Computed values

Li₂Ba₂ZrSe₃S₂ (C2/m) was studied in PET-OMat-S (machine-learned potential) (remark: doubtful: the cell and its end members may not have kept one structure), where its E_mix (ref. Li₂Ba₂ZrS₅ and Li₂Ba₂ZrSe₅, both C2/m) equals 14.73 meV/atom.